DFT results

When AlN (wurtzite), Ga content 8.33% of cation sites (unstressed single-domain crystal, disorder represented by a single Al<sub>44</sub>Ga<sub>4</sub>N<sub>48</sub> quasirandom cell) is calculated with r2SCAN (remark: the same calculation in r2SCAN+rVV10 missed its lab check), the piezoelectric coefficient d<sub>33</sub> is 4.5 pm/V, the piezoelectric coefficient d<sub>31</sub> is -1.9 pm/V, the piezoelectric coefficient d<sub>15</sub> is -2.5 pm/V and the effective thin-film piezoelectric constant d33,f, clamped in plane, along c is 3.53 pm/V.

We ran RPBE//rev-vdW-DF2 on SiBrCH<sub>3</sub>_ads on tungsten (110) (remark: the same calculation in rev-vdW-DF2 missed its lab check; some starts fell apart, so it may be short-lived) and found that its E<sub>form</sub> using CH<sub>4</sub>, SiH<sub>4</sub>, HBr and H<sub>2</sub> gases as references is 1.44 eV.

We ran LDA on r²SCAN+rVV10 geometries on a substrate-free HfO<sub>2</sub> film with a thickness of 8 cation layers, cut parallel to the (011) plane of the polar Pca21 crystal ([001] polar axis, 1×2 in-plane cell, 3 OH⁻ per 74 Å² cell bound to the positive side, each balanced by one H⁺ bound to the negative side) (remark: not checked against measurements) and found that its energy of the parent bulk crystal relative to the bulk monoclinic (P21/c) phase is 48.6 meV per cation.

When an O atom (bonded to 1 In, 1 Ga and 1 Zn; 2.82 Å from the defect) at an O vacancy holding two H (charge +2; as one H on metal and a hydroxyl; the missing O was bonded to 1 In, 1 Ga and 2 Zn; nearest metals Ga at 1.8 Å, Zn at 2.1 Å, In at 2.5 Å, Zn at 2.9 Å and Zn at 3.5 Å) in amorphous 4:2:3 indium-gallium-zinc oxide is calculated with HSE06 on r²SCAN geometries (remark: such values missed their lab check; a learned potential made the glass), the oxygen-17 quadrupolar coupling C_Q is 5.26 MHz.

We ran HSE06 on H<sub>i</sub> in gallium mononitride (charge 0, spin 1/2, about C3v symmetry, nucleus: Ga with 4 N at 1.94 to 1.96 Å, 3.8 Å from the atom with the most spin, mean of 3 alike) (remark: this charge is never the stable one) and found that its ⁶⁹Ga nuclear quadrupole coupling eQV_zz/h is 2.78 MHz, its asymmetry parameter η is 0.17, its spin-up minus spin-down electron count in the atom's Voronoi cell is 0.002 electrons, its site-projected net spin of p character (PAW sphere) is 0.001 electrons and its N<sub>d</sub>↑ − N<sub>d</sub>↓ in the atom's PAW sphere is 0.001 electrons.

When Mo<sub>Pb</sub> in tetragonal lead(II) titanate is calculated with r²SCAN with HSE06 band edges (remark: a further charge may be stable), the most positive stable charge is 4 e and the q<sub>min</sub> (lowest stable charge state) is 1 e.

When Zr2InC MAX phase [P63/mmc] (r2SCAN structure) is calculated with PBEsol, the v<sub>F</sub> (Fermi-surface average) is 6.01 ×10⁵ m/s.

When a Zn atom (bonded to 4 O; 3.15 Å from the defect) at an O vacancy holding two H (charge +2; as one H on metal and a hydroxyl; the missing O was bonded to 2 In and 2 Zn; nearest metals In at 1.9 Å, In at 2.1 Å, Zn at 2.4 Å, Zn at 3.1 Å and Ga at 3.6 Å) in low-density a-InGaZnO<sub>4</sub> model with ρ = 5.53 g·cm⁻³ is calculated with r2SCAN (remark: such values missed their lab check; a learned potential made the glass; the sign means little, as η is near 1), the nuclear quadrupole coupling constant C_Q of ⁶⁷Zn is 21.3 MHz and the electric field gradient asymmetry parameter is 0.94.

We ran harmonic transition-state theory on rev-vdW-DF2 on the reaction Al(N(CH3)2)2I* → Al(N(CH3)2)2* + I* on Al-terminated Al3Ta(110) (remark: this method missed its lab check on barriers) and found that its log10 of the forward rate constant in s⁻¹ at 200 °C is 8.3, its log10 of the forward rate constant in s⁻¹ at 300 °C is 9.1, its log10 of the forward rate constant in s⁻¹ at 400 °C is 9.7, its log10 of the reverse rate constant in s⁻¹ at 300 °C, per site at unit coverages is 11.9 and its reactive sticking coefficient at 300 °C (log10) is 0.0.

We ran r2SCAN on an In atom (bonded to 5 O; 3.91 Å from the defect) at an O vacancy holding two H (charge 0; as two H on metals; the missing O was bonded to 2 In and 1 Zn; nearest metals Zn at 1.9 Å, In at 2.0 Å, In at 2.1 Å, In at 3.1 Å and In at 3.4 Å) in amorphous In-Zn oxide (In:Zn = 1:1) (remark: not checked against measurements; a learned potential made the glass; includes a lasting rearrangement of the glass; with the core hole its sign may differ) and found that its In 1s BE shift (initial state only) vs. mean In BE of the defect-free film is -0.20 eV and its initial-state chemical shift of the In 1s XPS binding energy from the same atom's defect-free value is 0.05 eV.

When cubic nickel monoaluminide [Pm-3m, no. 221] (compressed along the [100] axis, cell otherwise free to relax) is calculated with r2SCAN, the true stress in compression at 0.8% strain is 1.00 GPa, the true stress in compression at 2% strain is 2.71 GPa, the true stress in compression at 4% strain is 5.97 GPa, the true stress in compression at 6% strain is 9.92 GPa, the true stress in compression at 8% strain is 14.7 GPa and the true stress in compression at 10% strain is 20.8 GPa.

We ran r2SCAN on B at the coincidence interface of Ru(0001) with Al-terminated α-Al2O3(0001) (Γ = 1/0.76 atoms/nm², 3:1 interface supercell, twisted by 30°, Al<sub>2</sub>O<sub>3</sub> lattice strained -1.6% and -1.6%) (remark: not checked against measurements; an idealized interface, with no sites tried inside the Al2O3; the cell's two interfaces act on each other across the thin layer; a lower structure may exist) and found that its impurity segregation energy at the preferred site with respect to an interstitial position in bulk Ru (negative = exothermic) is -0.37 eV.

When N-for-O substitution in the TaN(001)/a-SiO<sub>2</sub>/TaN(001) stack (excess O: 4.0 nm⁻²) (2.3 Å from the outermost electrode layer at interface 1, site with 1 Si + 1 Ta nearest neighbours, areal density 8.0×10¹³ cm⁻²) is calculated with LAK (remark: one site in one model), the defect-to-electrode electron transfer (Bader charge analysis) is -0.24 and the Bader charge on N is -1.73 e.

When N vacancy in the vicinity of the a-Si<sub>3</sub>N<sub>4</sub>/a-Al<sub>2</sub>O<sub>3</sub> interface (layer: amorphous Si<sub>3</sub>N<sub>4</sub>, distance from interface 2: 0.2 Å, bonded atoms: 2 Al + 2 Si) is calculated with TASK (remark: one site in one model; the defect moves or rebonds away from this site; includes a wider rearrangement of the stack; not converged with the cell's size; the same calculation in HSE06 missed its lab check), the thermodynamic charge-state transition energy (+3/0) measured from the valence band top of amorphous Si<sub>3</sub>N<sub>4</sub> is 1.48 eV.

When polar orthorhombic (Pca21) ZrO2 with Ca on 3.12% of the cation sites and compensating vacancies on 1.56% of the O sites ((001) film at 0% biaxial strain, one quasi-random Zr31CaO63 cell, single domain, axis 1 the long one and 3 along the polarization as counted from fluorite) is calculated with LDA (remark: not checked against measurements), the 33 component of the piezoelectric stress tensor e is -1.62 C/m², the 31 component of the piezoelectric stress tensor e is -0.83 C/m², the 32 component of the piezoelectric stress tensor e is -1.68 C/m², the 15 component of the piezoelectric stress tensor e is -0.12 C/m² and the 24 component of the piezoelectric stress tensor e is 0.75 C/m².

We ran RPBE on nickel diffusion along the Σ5 (310)[001] symmetric tilt grain boundary in fcc copper (remark: the same calculation in r2SCAN missed its lab check) and found that its vacancy-mediated migration barrier of substitutional Ni on Cu sites along [001], as an Ni–vacancy pair is 0.68 eV, its vacancy-mediated migration barrier of substitutional Ni on Cu sites along [1-30], as an Ni–vacancy pair is 0.81 eV, its Ni interstitial/interstitialcy migration energy, [001] direction is 0.40 eV and its Ni interstitial/interstitialcy migration energy, [1-30] direction is 0.77 eV.